Calculations on a (11-20)-oriented AuIrSn2Zr2 surface (#160) (9.0 Å thick film) with DFT (PBEsol) yield a vacuum work function of 4.2 eV. Calculations on a (001)-oriented MnP-type PdSi surface (12.1 Å thick film) with DFT (PBE) yield a vacuum work function of 4.6 eV.